Computed values

At the r2SCAN molecular dynamics level, the recoil ejection of InCl from the surface of rearranged amorphous InGaZnO$_4$ with OH, then modified by replacing OH with Cl (3.4 per nm²) (E$_{recoil}$ = 14.02 eV applied to InCl as a whole along the outward surface normal, 4 In-O surface bonds, In 1.89 Å below the topmost atom, 1.16 nm² cell, 0 K, single trajectory, desorbing fragment = kicked atoms and any ligands dragged along, minus those lost) (remark: a learned potential made the glass) shows a sum of the atomic-sphere magnetic moments of the departing fragment at 122.8 fs of 0.41 μ_B, a sum of the atomic-sphere magnetic moments of the departing fragment at 157.3 fs of 0.46 μ_B and a sum of the atomic-sphere magnetic moments of the departing fragment at 196.3 fs of 0.43 μ_B.
At the r2SCAN molecular dynamics level, the recoil ejection of HfBr from the surface of amorphous HfO$_2$ with 6.7 OH per 100 Å², then with 1.7 OH per 100 Å² replaced by Br (E$_{recoil}$ = 16.45 eV applied to HfBr as a whole along the outward surface normal, 5 Hf-O surface bonds, Hf 2.58 Å below the topmost atom, 1.19 nm² cell, 0 K, single trajectory, desorbing fragment = kicked atoms and any ligands dragged along, minus those lost) (remark: may be off, as the trajectory didn't conserve energy well; a learned potential made the glass) shows a sum of the atomic-sphere magnetic moments of the departing fragment at 14.8 fs of 0.00 μ_B, a sum of the atomic-sphere magnetic moments of the departing fragment at 31.3 fs of 0.00 μ_B, a sum of the atomic-sphere magnetic moments of the departing fragment at 50.8 fs of 0.00 μ_B, a sum of the atomic-sphere magnetic moments of the departing fragment at 73.3 fs of 0.00 μ_B, a sum of the atomic-sphere magnetic moments of the departing fragment at 101.78 fs of 0.00 μ_B and a sum of the atomic-sphere magnetic moments of the departing fragment at 133.28 fs of 0.00 μ_B.
According to r2SCAN molecular dynamics, the recoil ejection of Si(OH)2 from the surface of SiO$_2$ α-quartz (0001) with 9.7 Q2 (geminal) silanols per nm² (E$_{recoil}$ = 17.04 eV applied to Si(OH)$_2$ as a whole along the outward surface normal, 2 Si-O surface bonds, Si 1.00 Å below the topmost atom, 1.44 nm² cell, 0 K, single trajectory, desorbing fragment = kicked atoms and any ligands dragged along, minus those lost) (remark: may be off, as the trajectory didn't conserve energy well) has a sum of the atomic-sphere magnetic moments of the departing fragment at 7.45 fs of 0.00 μ_B, a sum of the atomic-sphere magnetic moments of the departing fragment at 16.48 fs of 0.00 μ_B, a sum of the atomic-sphere magnetic moments of the departing fragment at 26.6 fs of 0.00 μ_B, a sum of the atomic-sphere magnetic moments of the departing fragment at 42.45 fs of 0.00 μ_B, a sum of the atomic-sphere magnetic moments of the departing fragment at 72.28 fs of 0.00 μ_B and a sum of the atomic-sphere magnetic moments of the departing fragment at 119.58 fs of 0.00 μ_B.